crystal; symmetry; functional; density of states within about 0.2 eV of the Fermi energy [states/eV per atom]
Ge1 Ni2 Pd2 Si3; Pm; r2SCAN meta-GGA; 0.252